Calculated properties

At the GGA-PBEsol level, Zn$_{5}$CdO$_{6}$ (Pmm2) (remark: without LO-TO splitting) shows a top optical phonon of 533 cm-1.
At the PET-OMat-S (machine-learned potential) level, InAgAuY (F$\bar{4}$3m) (remark: without LO-TO splitting) shows a top optical phonon of 143 cm-1.
At the r²SCAN level, CsAcSSe (R3m) (remark: without LO-TO splitting) shows a top optical phonon of 204 cm-1.
According to PET-MAD-S 1.6 (machine-learned potential), Pt$_{5}$ScSi (P4/mmm) (remark: without LO-TO splitting) has a top optical phonon of 362 cm-1.
According to GGA-PBEsol, Ag$_{7}$Co (I4/mmm) (remark: not the ground state; without LO-TO splitting) has a top optical phonon of 194 cm-1.
At the GGA-PBEsol level, Al$_{2}$In$_{5}$Sb$_{7}$ (R3m) (remark: without LO-TO splitting) shows a top optical phonon of 308 cm-1.
At the MEAM (force field) level, Cu$_{4}$Pd (I4/m) (+2.25% uniaxial strain parallel to [001]) (remark: without LO-TO splitting) shows a top optical phonon of 210 cm-1.
According to r²SCAN, TaMg$_{2}$N$_{3}$ (C2/c) (remark: without LO-TO splitting) has a top optical phonon of 813 cm-1.
According to r2SCAN+D3(BJ), BeRbCl$_{3}$ (Cmc2$_{1}$) (remark: without LO-TO splitting) has a top optical phonon of 630 cm-1.
At the DFT-LDA level, Ni$_{2}$TaSi$_{3}$ (P$\bar{4}$m2) (remark: without LO-TO splitting) shows a top optical phonon of 381 cm-1.
At the r²SCAN level, Al$_{4}$Pt$_{3}$Co (R3) (pressurized to 3 GPa) (remark: without LO-TO splitting) shows a top optical phonon of 382 cm-1.
According to GGA-PBEsol, Ni$_{4}$CdSc (F$\bar{4}$3m) (-1% uniaxial strain parallel to [001]) (remark: without LO-TO splitting) has a top optical phonon of 357 cm-1.
At the GGA-PBEsol level, Pd$_{5}$Hf (Cmmm) (remark: without LO-TO splitting) shows a top optical phonon of 207 cm-1.
Experimentally, unstrained Ge (diamond, Fd-3m) has a highest zone-centre phonon of 300.7 cm⁻¹ (single crystal, 298 K, Raman scattering). At the GGA-PBEsol level, Ge (P43212) (+3% biaxial strain in the (001) plane) (remark: without LO-TO splitting) shows a top optical phonon of 265 cm-1.
At the GGA-PBEsol level, Sc$_{2}$InN$_{3}$ (I$\bar{4}$m2) (remark: without LO-TO splitting) shows a top optical phonon of 624 cm-1.
At the GGA-PBEsol level, TaLi$_{3}$Se$_{4}$ (P$\bar{4}$3m) (remark: without LO-TO splitting) shows a top optical phonon of 404 cm-1.
According to HSE, GaAu$_{2}$TiLa (I$\bar{4}$m2) (remark: without LO-TO splitting) has a top optical phonon of 207 cm-1.
According to SevenNet-l3i5 (machine-learned potential), WRuAl2 (Ama2) (remark: doubtful: it relaxed to a cell whose proportions differ from the given one's by over 8%; without LO-TO splitting) has a top optical phonon of 354 cm-1.
At the optB88-vdW level, In4BiSb3 (P-43m) (+2.4% uniaxial strain along [001]) (remark: without LO-TO splitting) shows a top optical phonon of 156 cm-1.
At the HSE level, Ca4N2HI (R-3m) (remark: without LO-TO splitting) shows a top optical phonon of 797 cm-1.
According to HSE, Ti$_{2}$YN$_{3}$ (I4/mmm) (pressurized to 4.5 GPa) (remark: without LO-TO splitting) has a top optical phonon of 623 cm-1.
According to EAM (force field), Pt3Cu (I4/mmm) (remark: without LO-TO splitting) has a top optical phonon of 200 cm-1.
At the GGA-PBEsol level, cubic Laves phase Cr$_{2}$Nb (-1.2% uniaxial strain parallel to [110]) (remark: without LO-TO splitting) shows a top optical phonon of 418 cm-1.
According to HSE, GaPt$_{5}$P (P4/mmm) (-3% uniaxial strain parallel to [110]) (remark: without LO-TO splitting) has a top optical phonon of 377 cm-1.
According to GGA-PBEsol, SnAl$_{5}$ (Cmmm) (remark: without LO-TO splitting) has a top optical phonon of 288 cm-1.
At the r²SCAN level, NiFePt$_{2}$Ca$_{4}$N$_{2}$ (I4/mmm) ((001)-plane biaxial strain: +1.6%, cell clamped out of plane) (remark: without LO-TO splitting) shows a top optical phonon of 829 cm-1.
According to PET-OMAD-S (machine-learned potential), Co4Ni4AsP3 (I4mm) (at 10 GPa) (remark: without LO-TO splitting) has a top optical phonon of 512 cm-1.
According to GGA-PBEsol, Ti$_{3}$SiC (Pm$\bar{3}$m) (remark: without LO-TO splitting) has a top optical phonon of 724 cm-1.
According to HSE, BaAgZn6 (P4/mmm) (remark: without LO-TO splitting) has a top optical phonon of 167 cm-1.
At the SevenNet-0 (machine-learned potential) level, Cu$_{3}$Mg$_{2}$As (R$\bar{3}$m) (remark: without LO-TO splitting) shows a top optical phonon of 259 cm-1.
At the DFT-LDA level, BiIn$_{2}$SbSe$_{4}$ (P2/m) ((001) in-plane biaxial strain of +1.6%) (remark: without LO-TO splitting) shows a top optical phonon of 136 cm-1.
According to PET-OMAD-S (machine-learned potential), Al$_{4}$Ni$_{3}$Fe (P4/mmm) ((100) in-plane biaxial strain of +1.2%) (remark: without LO-TO splitting) has a top optical phonon of 377 cm-1.